orthorhombic TiSi₂ (titanium disilicide) (space group Fddd, no. 70), off-center F on the Ti site, with a the shortest axis and c the longest / PBEsol + defect scattering theory (remark: not checked against measurements) / residual resistivity in the dilute limit (averaged over directions): 36.3 μΩ cm per at.%